Simulation summary

Compound	System	Theory	Remark	Result
α-cristobalite SiO2(101) with 4.9 single silanols per nm²	O atom (in C9H17N2O3Zr; bonded to 2 O) of the adsorbed product of the step O-Zr(C5H5)(NMe2)2* + O3 → O-Zr(C5H5)(NMe2)(NMeCH2-OOOH)* (earlier: ZrCp(NMe2)3 binds at O-H and loses NMe2 as HNMe2), coverage 0.61 per nm²	HSE06 ΔSCF on r2SCAN+rVV10 geometries	not checked against measurements; the product may have lower forms; less sure, as electrons probably drifted into a level that the hole pulls down	core-level O 1s binding-energy shift (relative to O bonded to 2 O in gaseous O3) -6.91 eV
clean (100)-oriented TiN surface	O atom (in C5H2F5O2; bonded to C, and to Ti of the surface; accepting an H bond from O) of reacted hexafluoroacetylacetone (enol) (split into C5H2F5O2 (on Ti) and F (on Ti)), coverage 0.86 × 10¹⁴ cm⁻²	RPBE ΔSCF on r2SCAN+rVV10 geometries	not checked against measurements; other products may be lower	core-level O 1s binding-energy shift (relative to O bonded to C in gaseous Hhfac, after adding the adsorbate-free surface's work function) -4.17 eV
HfO$_2$/SiO$_2$/Si(001) stack with La doping in the dielectric	O atom (bonded to 2 Si at 1.65 to 1.66 Å with an angle of 134°; 3.3 Å from the defect's centre; 1.3 Å into the amorphous SiO2 from the Si/SiO2 interface at the channel's upper face) at a Si dangling bond (backed by three Si) (charge +1; 1.0 Å into the Si from the Si/SiO2 interface at the channel's upper face) in a stack	HSE06 ΔSCF	atoms' shifts narrowly missed their lab check; one small model of the interface	ΔBE of O 1s (reference: mean line inside the a-SiO$_2$ on top of the channel, defect absent) -0.66 eV
amorphous indium gallium zinc oxide with an atomic ratio of In:Ga:Zn = 1:3:6	O atom (neighbours Ga at 1.87 Å (which has 4 O), Ga at 1.88 Å (4 O), Zn at 2.07 Å (4 O); 3.44 Å from the defect) at interstitial H (charge -1; as H on metal; nearest metals Zn at 1.6 Å, Ga at 2.4 Å, Zn at 2.8 Å, Zn at 2.9 Å and Zn at 3.0 Å)	LAK ΔSCF on r2SCAN geometries	not checked against measurements; a learned potential made the glass; usually not the lowest form at this charge; without the cell's charged background, about 0.2 eV higher per unit of positive charge	core-electron binding energy shift ΔCEBE of O 1s from the O mean in the defect-free film 0.41 eV
SiO$_2$ on (001) silicon (model 3)	O atom (bonded to 2 Si at 1.66 Å with an angle of 155°; 1.8 Å from the defect's centre; at the interface) at a Si vacancy (charge +1; spin moment 1 μB; 0.6 Å into the Si from the interface) in a stack	HSE06 ΔSCF	atoms' shifts narrowly missed their lab check; one small model of the interface; the mean of any spin-split line; includes a wider rearrangement of the stack; atoms move off their sites; not converged with the cell's size	O 1s BE shift vs. the same atom without the defect 0.54 eV
In-Zn-O in the amorphous phase (In:Zn at. ratio 2:1)	O atom (neighbours Zn at 1.95 Å (which has 4 O), In at 2.09 Å (6 O), In at 2.11 Å (6 O)), defect-free quenched configuration #2	HSE06 ΔSCF on r2SCAN geometries	not checked against measurements; a learned potential made the glass	core-electron binding energy shift ΔCEBE of O 1s from the O mean in the defect-free film -0.55 eV
low-density amorphous InGaZnO$_4$ (4.75 g/cm³)	O atom (neighbours Ga at 1.91 Å (which has 4 O), Zn at 2.04 Å (4 O), In at 2.19 Å (5 O), In at 2.40 Å (4 O); 2.81 Å from the defect) at interstitial H (charge -1; as H on metal; nearest metals In at 1.8 Å, Ga at 2.7 Å, Zn at 2.8 Å, Ga at 3.1 Å and In at 3.3 Å)	HSE06 ΔSCF on r2SCAN geometries	not checked against measurements; a learned potential made the glass; usually not the lowest form at this charge; without the cell's charged background, about 0.2 eV higher per unit of positive charge	core-electron binding energy shift ΔCEBE of O 1s from the O mean in the defect-free film 0.11 eV
amorphous indium gallium zinc oxide with an atomic ratio of In:Ga:Zn = 2:1:1	O atom (of a hydroxyl; neighbours Ga at 1.89 Å (which has 4 O), In at 2.22 Å (6 O); H at 0.966 Å; 0.97 Å from the defect) at interstitial H (charge +1; as a hydroxyl; nearest metals Ga at 2.5 Å, In at 2.7 Å, In at 3.0 Å, In at 3.3 Å and Zn at 3.5 Å)	HSE06 ΔSCF on r2SCAN geometries	a learned potential made the glass; without the cell's charged background, about 0.2 eV higher per unit of positive charge	core-electron binding energy shift ΔCEBE of O 1s from the O mean in the defect-free film 2.37 eV
zinc-blende SiGe	O interstitial adjacent to a Ge-site vacancy, an ordered alloy, charge 0, atom: O with 2 Si at 1.69 Å, part of the defect	r2SCAN ΔSCF	such values missed their lab check; one k-point can split like atoms by about 0.3 eV	O 1s BE shift referenced to the O_i defect with charge 0 0.89 eV; O 1s BE shift due to initial-state effects, relative to the O_i defect at q = 0 0.93 eV; final-state relaxation contribution to the O 1s BE shift (reference: O interstitial at charge 0) -0.04 eV
amorphous indium gallium zinc oxide with an atomic ratio of In:Ga:Zn = 10:1:1	O atom (neighbours Ga at 1.85 Å (which has 4 O), In at 2.09 Å (4 O), In at 2.11 Å (3 O); 3.23 Å from the defect) at an O vacancy holding one H (charge -1; as H on metal; the missing O was bonded to 3 In; nearest metals In at 2.1 Å, In at 2.1 Å, In at 3.1 Å, In at 3.6 Å and Ga at 3.7 Å)	r2SCAN ΔSCF	not checked against measurements; a learned potential made the glass; it may ionize in a larger cell; metals trap two of the electrons, and in HSE06 such forms are almost never as stable as charge +1; includes a lasting rearrangement of the glass; without the cell's charged background, about 0.2 eV higher per unit of positive charge	core-electron binding energy shift ΔCEBE of O 1s from the O mean in the defect-free film 0.24 eV
amorphous In-Ga oxide (In:Ga = 2:1)	O atom (neighbours Ga at 1.88 Å (which has 5 O), In at 2.05 Å (6 O), In at 2.18 Å (6 O); 2.75 Å from the defect) at interstitial H (charge -1; as H on metal; nearest metals Ga at 1.5 Å, Ga at 2.6 Å, Ga at 2.9 Å, In at 2.9 Å and In at 3.3 Å)	r2SCAN ΔSCF	not checked against measurements; a learned potential made the glass; usually not the lowest form at this charge; includes a lasting rearrangement of the glass; without the cell's charged background, about 0.2 eV higher per unit of positive charge	core-electron binding energy shift ΔCEBE of O 1s from the O mean in the defect-free film -0.86 eV
In-Ga-O in the amorphous phase (In:Ga at. ratio 1:1)	O atom (of a hydroxyl; neighbours In at 2.18 Å (which has 6 O), In at 2.24 Å (6 O), In at 2.61 Å (5 O); H at 0.975 Å; 0.97 Å from the defect) at interstitial H (charge -1; as a hydroxyl; nearest metals In at 2.4 Å, In at 2.5 Å, Ga at 2.8 Å, In at 2.9 Å and In at 3.0 Å)	r2SCAN ΔSCF	a learned potential made the glass; it may ionize in a larger cell; metals trap two of the electrons, and in HSE06 such forms are almost never as stable as charge +1; includes a lasting rearrangement of the glass; without the cell's charged background, about 0.2 eV higher per unit of positive charge	core-electron binding energy shift ΔCEBE of O 1s from the O mean in the defect-free film 0.75 eV